First-principles data

| Crystal | Symmetry | Case | Functional | Remark | Result |
|---|---|---|---|---|---|
| TiCaO2F2 | R3m, #160 | - | SevenNet-0 (machine-learned potential) | - | Hill-averaged shear modulus GH 28.59 GPa; Hill-averaged Young's modulus 79.75 GPa; stiffness matrix element C11 160.9 GPa; stiffness matrix element C12 136.5 GPa; stiffness matrix element C13 96.00 GPa; stiffness matrix element C33 163.6 GPa |
| Zn6S2Se3Te | Cm, #8 | uniaxial strain ∥ [010]: -3.6% | GGA-PBEsol | - | E_strain 7.960 meV/atom; uniaxial tensile stress (negative in compression) -3.153 GPa |
| ordered W0.75Mo0.25Se2 | Imm2, #44 | +1% (001) biaxial strain | PBE+D3(BJ) | - | longest W bond length in the first coordination shell 2.542 Å; ε⊥ (normal to the (001) plane) -0.253 % |
| Pt6SbAs | I4mm | - | LDA | doubtful: it includes the strain energy of another functional's geometry | E_form -0.05 eV per atom |
| SnTeClI | Cm, #8 | - | r²SCAN | doubtful: it includes the strain energy of another functional's geometry | E_form -0.41 eV per atom |
| Hf2Li4SiGeO10 | P-4m2, #115 | - | GGA-PBE | - | volume per atom 11.4 A^3/atom |
| strontium cobalt tungstate | P2_1/c, #14 | - | PBE+U | - | net spin moment 0.30 Bohr magnetons per atom |
| carbon | - | isolated sheet, uniaxial strain of +4% in the sheet plane, transverse to the shortest primitive vector | CHGNet 0.3.0 (machine-learned potential) | - | min. optical phonon freq. at Γ (imag. as negative) 480.5 cm-1 |